DFT results

* tetragonal dizirconium silicide (Zr2Si) (I4/mcm, #140), point defect Al_Zr, 1 in 16: optB88-vdW DOS within ~0.4 eV of EF 0.641 states/eV per atom